{"formula": "VPdTe4", "sg": "Cm", "case": "sheet, 2 layers", "xc": "DFT (PBEsol)", "density of states within about 0.2 eV of the Fermi level [states/eV per atom]": 0.827, "largest spin moment on one atom [μB]": 0.000}
{"formula": "Hf3Co2Au3", "sg": "P-62m", "case": "(10-10) surface, 12.0 Å film", "xc": "HSE12s", "density of states within about 0.2 eV of the Fermi level [states/eV per atom]": 0.374}
{"formula": "Co5Te6 (10-11)", "sg": "R-3, No. 148", "case": "10.8 Å thin film", "xc": "SG4", "density of states within about 0.2 eV of the Fermi level [states/eV per atom]": 0.887}
{"formula": "NbW4Mo (010)", "sg": "Cmm2, No. 35", "case": "13.4 Å thin film", "xc": "r2SCAN meta-GGA", "density of states within about 0.2 eV of the Fermi level [states/eV per atom]": 0.595}
{"formula": "sodium ozonide (100)", "sg": "Imm2, No. 44", "case": "9.3 Å thin film", "xc": "HISS", "remark": "doubtful: the cells may differ in a second way, such as a distortion that only some of them made, so their differences needn't come from the stated change", "density of states within about 0.2 eV of the Fermi level [states/eV per atom]": 0.429}
{"formula": "SnAsTe3", "sg": "R3m, No. 160", "case": "atomically thin sheet, N = 2 layers", "xc": "HSE06 hybrid DFT", "density of states within about 0.2 eV of the Fermi level [states/eV per atom]": 0.393}
{"formula": "MgGa2Al2", "sg": "I4/mmm", "case": "(100) surface, 10.3 Å film", "xc": "PBEsol+D3(BJ)", "remark": "doubtful", "density of states within about 0.2 eV of the Fermi level [states/eV per atom]": 0.383}
{"formula": "Al2PAs (11-20)", "sg": "P-6m2, No. 187", "case": "5.5 Å thin film", "xc": "DFT (PBEsol)", "remark": "doubtful", "density of states within about 0.2 eV of the Fermi level [states/eV per atom]": 0.194}
{"formula": "Au4Ag4Sn (110)", "sg": "I4/mmm, No. 139", "case": "6.3 Å thin film", "xc": "r2SCAN meta-GGA", "remark": "doubtful", "density of states within about 0.2 eV of the Fermi level [states/eV per atom]": 0.388}
{"formula": "PtAgBi2", "sg": "P-3m1", "case": "(10-10) surface, 7.7 Å film", "xc": "r2SCAN+SOC", "density of states within about 0.2 eV of the Fermi level [states/eV per atom]": 0.551}
{"formula": "Co2PtNi2", "case": "(001)-oriented film, ~8 Å slab cut parallel to {110} of the tetragonal parent structure, with Pd occupying the outermost Co sites", "xc": "DFT (PBEsol)", "density of states within about 0.2 eV of the Fermi level [states/eV per atom]": 1.128, "spin polarisation near the Fermi level [%]": -55.58, "largest spin moment on one atom [μB]": 1.850}
{"formula": "ZrPt4Pd (010)", "sg": "Cmcm, No. 63", "case": "11.9 Å thin film", "xc": "r2SCAN meta-GGA", "density of states within about 0.2 eV of the Fermi level [states/eV per atom]": 0.689}
{"formula": "TiPd2", "case": "(001)-oriented film, ~9 Å thick, outermost Pd replaced by Pt", "xc": "r2SCAN meta-GGA", "density of states within about 0.2 eV of the Fermi level [states/eV per atom]": 1.072}
{"formula": "Ag2AsS3 (010)", "sg": "Imm2, No. 44", "case": "11.4 Å thin film", "xc": "r2SCAN meta-GGA", "density of states within about 0.2 eV of the Fermi level [states/eV per atom]": 0.338}
{"formula": "TaVB4 (11-20)", "sg": "P6/mmm, No. 191", "case": "9.1 Å thin film", "xc": "r2SCAN+D3(BJ)-ATM+SOC", "density of states within about 0.2 eV of the Fermi level [states/eV per atom]": 0.353}
{"formula": "HfZr2Se3Te3", "sg": "Cm", "case": "sheet, 1 layer", "xc": "optB86b-vdW", "density of states within about 0.2 eV of the Fermi level [states/eV per atom]": 0.221}